Computed values

BiGaTeO6 (P-31c) / r2SCAN / density 7.21 g/cm³ / energy above competing phases -19 meV/atom / cohesive energy 4.20 eV/atom
Cs2NaNbSe4 (Fddd) / r2SCAN+rVV10 / density 3.88 g/cm³ / energy above competing phases 29 meV/atom / cohesive energy 3.82 eV/atom
NdFe2Al (Pmma) / r2SCAN / density 6.39 g/cm³ / energy above competing phases 44 meV/atom / states at Fermi level 0.50 per eV per atom
Nb5Ir (Cmmm) / r2SCAN / density 10.57 g/cm³ / energy above competing phases 27 meV/atom / cohesive energy 6.85 eV/atom / states at Fermi level 0.53 per eV per atom